Simulation summary

| formula | space group | functional | result |
|---|---|---|---|
| ScMgGaSn | Pmmm | DFT (r2SCAN) | mean Bader basin volume (Sc) 12.9 Å³; mean Bader basin volume (Mg) 7.0 Å³; mean Bader basin volume (Ga) 27.2 Å³; mean Bader basin volume (Sn) 33.9 Å³ |
| Rh2Hf2Sc | No. 63 | DFT (r2SCAN) | mean Bader basin volume (Sc) 10.9 Å³; mean Bader basin volume (Hf) 16.4 Å³; mean Bader basin volume (Rh) 23.2 Å³ |